Simulation summary

1. Na₂TiO₃ (space group Imm2): DFT-PBEsol Θ_D (elastic) 524.2 K
2. Ca2Rh2Mg (space group Immm): DFT-PBEsol Θ_D (elastic) 296.1 K
3. TiNbCu₄Al₂ (space group Pmm2): DFT-PBEsol Θ_D (elastic) 434.5 K
4. KCaClBr2 (space group Cmcm): DFT (LDA) Θ_D (elastic) 223.3 K
5. Mo5Pt (space group Cmmm): DFT-r2SCAN Θ_D (elastic) 345.8 K
6. Sc3S (space group Cmcm): DFT-r2SCAN Θ_D (elastic) 445.1 K
7. ordered Cd₀.₂Mg₀.₈S₀.₄Te₀.₆ (space group Cm): PET-OMAD-S+D3(BJ) (machine-learned potential) Θ_D (elastic) 204.8 K
8. B₄N₂PAs (space group P3m1): DFT-PBEsol Θ_D (elastic) 952.3 K
9. WPt₂Cu (space group P4/mmm): DFT-PBEsol Θ_D (elastic) 348.7 K
10. ordered Mg₀.₆₂₅Cd₀.₁₂₅Zn₀.₂₅O (space group P4/mmm): DFT-PBEsol Θ_D (elastic) 645.9 K
11. LiLaYC₃O₉F (space group P3m1): DFT-PBEsol Θ_D (elastic) 467.3 K
12. HfNbC (space group R3m): DFT-PBEsol Θ_D (elastic) 302.8 K
13. NbWSi (space group Pnma): DFT-PBEsol Θ_D (elastic) 412.1 K
14. Nb3W5 (space group C2): DFT-PBEsol Θ_D (elastic) 353.8 K
15. ZnHfN₂ (space group I4₁/amd): DFT-PBEsol Θ_D (elastic) 465.6 K
16. ordered Ga₀.₈Al₀.₂As (space group I-4): PET-OMAD-S (machine-learned potential) Θ_D (elastic) 319.1 K
17. AuGeP (space group R3m): BEEF-vdW Θ_D (elastic) 244.9 K
18. AgCuIn₂S₂Te₂ (space group C2): MACE-MPA-0 (machine-learned potential) Θ_D (elastic) 184.2 K
19. KNa₂TlCl₄ (space group P2/m): DFT-PBEsol Θ_D (elastic) 200.8 K
20. Ir₂CdAl (space group P4/mmm): DFT-PBEsol Θ_D (elastic) 326.6 K
21. In₂SnS (space group R-3m): DFT-PBEsol Θ_D (elastic) 141.3 K
22. BaIrCuZn (space group R3m): DFT-PBEsol Θ_D (elastic) 206.9 K
23. RuAsP (space group Pmn2₁): DFT-PBEsol Θ_D (elastic) 551.7 K
24. ordered In₀.₅Al₂.₅N₂As (space group R3): DFT-PBEsol Θ_D (elastic) 434.0 K